PBEsol gives orthorhombic CaSeO₄ (space group Cmcm, No. 63) a formation enthalpy of -1.73 eV atom⁻¹. When CaSeO4 (phase not stated) is measured, the formation enthalpy is -1120 kJ/mol.

GW (G₀W₀@PBE) predicts that CuPt-ordered AlGaAs₂ (space group R3m, No. 160) (+3% uniaxial strain along [1-100]) has a computed direct band gap of 1.165 eV.